Computed values

crystal, space group, case, experimental value, theory, remark, result
Ca2Mg12Mn4Rh9Pd8, "P-3m1, No. 164", -, -, r²SCAN, -, theoretical bandgap 0.00 eV
Cu2Ir13O30, Pm, -, -, r²SCAN, -, atomic volume 11.0 A^3/atom
dicopper oxide, "Fd-3m, No. 227", -, "Cu2O (cuprite, Pn-3m): formation enthalpy -168.6 kJ/mol, or -0.5825 eV/atom (298 K)", r²SCAN, -, formation energy -0.27 eV/atom
Ag15Pt2Ir15S32, "P2/m, No. 10", -, -, r²SCAN, -, bulk modulus B_0 109 GPa
(110)-oriented titanium diphosphide surface, "I4/mcm, No. 140", sites: 1, -, "RPA, on RPBE's structures", -, adsorption energy of CO in the random phase approximation -0.37 eV
YAl3C3, R3m, -, -, r²SCAN, -, formation energy -0.41 eV/atom
Rb6MnW2O12, "C2/m, No. 12", neutral missing O atom (v(O)), -, r2SCAN+U, -, vacancy-induced change in total magnetic moment 2 Bohr magnetons
Tl2Zn3S4, "Ibam, No. 72", -, -, r²SCAN, -, theoretical bandgap 1.88 eV
Al2VTe4, R-3m, -, -, r2SCAN+rVV10, -, modulus of rigidity (G) 18 GPa; tensile modulus 45 GPa
(20-23)-oriented Hf2TaW3 surface, "P6_3/mmc, No. 194", -, -, r²SCAN, -, surface energy 3.09 J/m^2
LaPdGe, "P6_3/mmc, No. 194", -, -, r²SCAN, -, D_calc 7.60 g/cm³; energy relative to competing phases 25 meV/atom; cohesive energy 4.96 eV/atom; N(E_F) 0.99 per eV per atom
(104)-oriented LaYI2Cl4 surface, "Amm2, No. 38", -, -, r²SCAN, -, surface energy 0.08 J/m^2
BiSc3(BO3)4, R3, (11-23) surface, -, r²SCAN, -, surface energy 1.08 J/m^2
Sc4Al2O9, "P-3c1, No. 165", -, -, r²SCAN, -, D_calc 3.96 g/cm³; energy relative to competing phases 80 meV/atom; cohesive energy 6.84 eV/atom
(11-20)-oriented Y2AuAlO5 surface, "P-6m2, No. 187", -, -, r²SCAN, -, surface energy 0.92 J/m^2
LiMg2Te2I, Cmc21, -, -, r2SCAN+rVV10, -, atomic volume 33.1 A^3/atom
(100)-oriented rocksalt titanium(III) nitride surface, -, -, TiN (Fm-3m): work function 3.74 eV, PBEsol, -, WF 2.94 eV
half-Heusler HfCoSb, F-43m, interstitial H, -, r2SCAN+rVV10, -, interstitial hydrogen binding energy -1.27 eV; partial atomic volume of a single added H atom 3.6 Å3; change in the cell's net magnetic moment due to a single hydrogen interstitial 0.89 Bohr magnetons
Y6ZnS5, "P4/nmm, No. 129", spin-unpolarized, -, r²SCAN, -, atomic volume 21.8 A^3/atom
Mo5As2P4, "P-6m2, No. 187", -, -, r²SCAN, -, modulus of rigidity (G) 97 GPa; tensile modulus 248 GPa
Cs2NaScH6, "Fm-3m, No. 225", -, -, r2SCAN+rVV10, -, D_calc 3.17 g/cm³; cohesive energy 2.50 eV/atom
Ti7Nb2Si2C8, "P-3m1, No. 164", -, -, r²SCAN, -, D_calc 5.21 g/cm³; energy relative to competing phases 65 meV/atom; cohesive energy 6.92 eV/atom; N(E_F) 0.22 per eV per atom
Cu3Au-type LiAu3, -, -, -, r²SCAN, -, modulus of rigidity (G) 24 GPa; tensile modulus 66 GPa
Ag2BeSiSe4, "Pc, No. 7", -, -, HSE06, -, theoretical minimum direct energy gap 2.55 eV
Sr16CuHf7O32, "P2/m, No. 10", -, -, PBE0, -, atomic volume 14.9 A^3/atom
CaTi3VSiN3, "Cmcm, No. 63", -, -, r²SCAN, -, theoretical bandgap 0.00 eV
Ta5HgBi2, P4/mmm, -, -, r²SCAN, -, D_calc 13.75 g/cm³; energy relative to competing phases 24 meV/atom; cohesive energy 5.58 eV/atom; N(E_F) 0.62 per eV per atom
ScInO3, Ibca, -, -, HSE06, -, theoretical minimum direct energy gap 4.23 eV; theoretical electronic band gap E_g with SOC included 4.17 eV
GdIn17Ga18As36, P-4m2, -, -, r2SCAN+rVV10, the magnetic order is undecided, highest magnetic moment on any atom 7.02 Bohr magnetons; J_s 0.04 T; FM stabilisation energy against the most favourable competing order 0.0 meV per magnetic atom
Na6CrO4(O2)2, "P2_1/m, No. 11", -, -, r²SCAN, -, atomic volume 13.8 A^3/atom
(113)-oriented ScFeGa5 surface, "P4/mmm, No. 123", -, -, r²SCAN, -, WF 4.21 eV
Be2GaPN4, "I-4, No. 82", spin-unpolarized, -, r²SCAN, -, D_calc 4.22 g/cm³; cohesive energy 5.14 eV/atom